Within r2SCAN+rVV10, RbMoRe2As3 (Pm) is found to have a D_calc of 7.74 g/cc, a decomposition energy (negative if stable) of 20 meV per atom and a cohesive energy of 4.86 eV/atom.
Within r2SCAN+U+rVV10, V2OCl6 (C2/m) is found to have a D_calc of 2.88 g/cc and a decomposition energy (negative if stable) of 17 meV per atom.
Within r2SCAN, LuTi2B6 (P6/mmm) is found to have a D_calc of 6.66 g/cc, a decomposition energy (negative if stable) of 10 meV per atom, a cohesive energy of 6.64 eV/atom and a Fermi-level density of states of 0.17 per eV per atom.
Within r2SCAN+rVV10, Ag3BiSe3 (R3c) is found to have a D_calc of 7.61 g/cc, a decomposition energy (negative if stable) of 46 meV per atom and a cohesive energy of 3.08 eV/atom.
KMg4BiP2 (R-3m) was studied in r2SCAN+rVV10, where its D_calc equals 3.28 g/cc and its cohesive energy equals 2.86 eV/atom.
Within r2SCAN+rVV10, Rb2Ba2BiI3 (R-3m) is found to have a D_calc of 4.54 g/cc, a decomposition energy (negative if stable) of 0 meV per atom and a cohesive energy of 3.27 eV/atom.
Within PBE, Zr2Bi (Pmmn) is found to have a D_calc of 9.02 g/cc, a decomposition energy (negative if stable) of -11 meV per atom, a cohesive energy of 5.31 eV/atom and a Fermi-level density of states of 0.83 per eV per atom.
GePN3 (C2/c) was studied in r2SCAN+rVV10, where its D_calc equals 4.81 g/cc and its cohesive energy equals 4.69 eV/atom.
ZnFe3O4 (P42/mmc) was studied in r2SCAN+U, where its D_calc equals 5.08 g/cc.
Within r2SCAN+rVV10, Rb3(OH)3·2H2O (Pm) is found to have a D_calc of 3.15 g/cc and a cohesive energy of 3.54 eV/atom.
Within r2SCAN, Ta5NiSi2 (I4/mcm) is found to have a D_calc of 13.54 g/cc, a cohesive energy of 7.22 eV/atom and a Fermi-level density of states of 0.40 per eV per atom.
CrIr2Pt (P3121) was studied in r2SCAN, where its D_calc equals 18.62 g/cc, its decomposition energy (negative if stable) equals 29 meV per atom, its cohesive energy equals 6.10 eV/atom and its Fermi-level density of states equals 0.69 per eV per atom.